Sc₅Co₄Ga (space group P4/mmm) by optB88-vdW -> computed bandgap energy 0.00 eV
ZrSe₂O₆ (space group P3̄m1) by DFT-r2SCAN -> hole conductivity effective mass (directional harmonic mean) 1.949 mₑ
Y₈C₂BiPb₃ (space group Amm2), (001) in-plane biaxial strain of +1.6%, no out-of-plane cell relaxation by DFT-r2SCAN -> computed bandgap energy 0.00 eV
ordered NbMo₀.₅W₀.₅S₃Se (space group P1) by rev-vdW-DF2 -> cell volume per atom 19.0 Å^3/atom
ZrTaN₂ (space group Pmma) by DFT-HSE06 (remark: without LO-TO splitting) -> highest Γ-point phonon frequency 675 1/cm
wolframite indium tantalate by r2SCAN+rVV10 -> computed lowest direct bandgap 4.385 eV
La₃In₃Se₂S₄ (space group P1) by DFT-HSE06 -> computed bandgap energy 1.57 eV
UNi4In (space group F-43m) by DFT (LDA) -> N(E) within ~0.2 eV of E_F 1.539 states/eV per atom, maximum atom-resolved spin moment 0.000 μ_B
ScPd2Al3 (space group P6/mmm) by DFT-HSE06 -> cell volume per atom 16.6 Å^3/atom
YCu (space group Cmcm) by DFT-r2SCAN -> cell volume per atom 21.5 Å^3/atom
Ag₃NbSeTe₃ (space group Ima2) by DFT-r2SCAN -> cell volume per atom 32.2 Å^3/atom
CoNiAl₂ (space group P2₁/m) by PET-OMat-S (machine-learned potential) -> bulk modulus K 143 GPa